Cd5S2Te3 [Imm2] by optB88-vdW (remark: doubtful: it includes the strain energy of another functional's geometry) → E_f -0.54 eV atom⁻¹
Na3Eu2BiS6 [C2/m] by PET-OMat-S (machine-learned potential) → V/N 24.3 Å³/atom
tetragonal Ta3VW4 [No. 123] by GGA-PBEsol (remark: without LO-TO splitting) → highest-frequency Γ mode without LO–TO splitting 300 cm⁻¹
orthorhombic Li3Cl2At [No. 44], (001) in-plane biaxial strain of +1.2% by GGA-PBEsol → static dielectric constant ε0 5.8